Calculated properties

We ran LC-ωPBE-D3(BJ)/SMD//B3LYP-D4 on the aqueous oxidation of the Si-H bond of SiH(SiH3)2-H (a cluster model of silicon) by H2O2 with NH3 (3 further explicit waters, etchant at 1 mol/L, its parts already together, multistep oxidation) (remark: this method missed its lab check) and found that its Gibbs energy barrier at 25 °C (largest rise from the reactants or any minimum reached first) is 132.8 kJ/mol and its log10 of the Eyring rate per bond in s⁻¹ (25 °C, 1 mol/L of preassociated etchant) is -10.5.